Computed values

We ran vdW-DF-cx on Hf5SiN8 (R-3m) (remark: doubtful) and found that its directional harmonic mean hole mass ⟨1/m_h*⟩⁻¹ is 0.611 mₑ.
We ran PET-MAD-S 1.6 (machine-learned potential) on SrMgOS (R3m) (under 16 GPa pressure) and found that its cell volume per atom is 15 Å3/atom.
Measurements on unstrained TiS2 (P-3m1) find a band gap of 0.2 eV (approximate, degenerate semiconductor). When TiS2 (P-3m1) (+1.2% biaxial strain in the (0001) plane) is calculated with GFN1-xTB (tight binding) (remark: doubtful: it relaxed to a cell whose proportions differ from the given one's by over 8%), the computed band-gap energy is 0.0 eV.
When Ag9CuIn2Sn4 (Cm) (+1% [100] uniaxial strain) is calculated with DFT-PBEsol, the electronic DOS in a window of about ±0.4 eV centered on the Fermi energy is 0.291 states/eV per atom, the strain energy is 0.314 meV per atom and the tension-positive uniaxial stress is 0.550 GPa.
When hexagonal CsMgCl3 (P63/mmc) is calculated with DFT-PBE, the cell volume per atom is 30 Å3/atom.
We ran DFT-r2SCAN on a sheet of SnPtS4 (uniaxial Δa/a_0 = +3%, with a the shortest lattice vector) and found that its lattice constant a is 3.715 angstrom, its b-axis lattice constant is 6.191 angstrom, its mean nearest-neighbour distance is 2.430 angstrom, its distance between the outermost atomic planes is 2.775 angstrom, its shortest Pt–neighbor distance in the first coordination shell is 2.396 angstrom and its first-shell Pt bond distance (max.) is 2.421 angstrom.
We ran DFT-PBEsol on CrF3 (R-3c) (spins alternating (10-10) planes) and found that its cell volume per atom is 12 Å3/atom.
We ran DFT-PBEsol on Mn2ZrTiO6 (R3) (+1% [1-100] uniaxial strain) and found that its maximum local spin moment is 3.963 μB, its strain energy is 0.582 meV per atom and its tension-positive uniaxial stress is 1.702 GPa.
We ran DFT-PBE on Li2BiNbO6 (P4/m) and found that its computed band-gap energy is 0.0 eV.
When Ag4Se3 (R-3m) is calculated with WC, the computed band-gap energy is 0.0 eV.
When a sheet of ordered Sn0.5Ge0.5Te (biaxial in-plane strain ε = +2%) is calculated with DFT-HSE06 (remark: doubtful), the CBM depth below vacuum is 3.2 eV.
We ran DFT-PBE on GeSc4Te7 (P-3m1) (-0.8% (0001) biaxial strain) and found that its directional harmonic mean hole mass ⟨1/m_h*⟩⁻¹ is 0.356 mₑ.
We ran DFT-PBE on Fe4CoPdNi2 (P4/mmm) and found that its electronic DOS in a window of about ±0.2 eV centered on the Fermi energy is 1.174 states/eV per atom, its spin polarisation in the vicinity of the Fermi level is -77.37 % and its maximum local spin moment is 2.821 μB.
We ran PBE+D3(BJ) on BiNbC2 (P6_3mc) (under 2 GPa pressure) and found that its dilatation ΔV/V is -3.387 %.
We ran PBE+U on Ba2V2AgO6 (I4/mmm) and found that its maximum local spin moment is 2.020 μB.
When Cs2PNO6 (Pm) is calculated with DFT-PBEsol, the ΔH_f is -1.6 eV per atom.
We ran DFT-PBE on CdZnAl4O8 (F-43m) (+4.5% [110] uniaxial strain) and found that its electron band mass is 0.31 mₑ.
When Ta2Al3C4 (P6_3/mmc) is calculated with PET-OMat-S (machine-learned potential), the cell volume per atom is 11 Å3/atom.
We ran HSE06@PBE on ordered Cd0.5Zn0.5Te (P3m1) (under 1.5 GPa pressure) and found that its computed band-gap energy is 1.7 eV.
When YRu3Si2 (P6/mmm) is calculated with DFT-PBEsol, the mass per unit volume is 7.891 g cm⁻³, the mean nearest-neighbour distance is 2.531 angstrom, the lattice constant a is 5.492 angstrom, the unit-cell edge length c is 3.611 angstrom and the mean distance between the yttrium site and the 20 closest atoms is 3.284 angstrom.
When ordered Mg0.5Zn0.5O (R-3m) (-1% [11-20] uniaxial strain) is calculated with DFT-PBEsol, the softest optical mode frequency at q = 0 (negative if unstable) is 107.3 cm^-1, the ⟨ε_∞⟩ is 4.097 and the n_∞ (orientational average) is 2.024.
We ran GFN1-xTB (tight binding) on Ga2AlP2As (P3m1) (+2% axial strain along [1-100] at fixed cross-section) and found that its strain energy is 3.154 meV per atom and its tension-positive uniaxial stress is 2.260 GPa.
We ran HSE06@PBE on PbMg2SeTe2 (Imm2) (+2% axial strain along [010] at fixed cross-section) and found that its computed direct gap E_g,dir is 2.208 eV.
We ran SevenNet-l3i5 (machine-learned potential) on PtSn (Pm-3m) and found that its polycrystalline shear modulus in the Voigt-Reuss-Hill approximation is 1.25 GPa, its modulus of elasticity (Hill average) is 3.73 GPa, its stiffness matrix element C11 is 120.9 GPa, its stiffness matrix element C12 is 114.2 GPa, its stiffness matrix element C44 is 0.55 GPa and its VRH Poisson's ratio is 0.495.